First-principles data

formula	space group	case	theory	Te–Si nearest-neighbour bond length for charge 0 [angstrom]	Te displacement from the ideal lattice site, charge state 0 [angstrom]
ordered Ge0.25Si0.75	P-4m2	tellurium on the germanium site (Te_Ge), ordered phase of the alloy	DD-RSH-CAM	2.60	0.18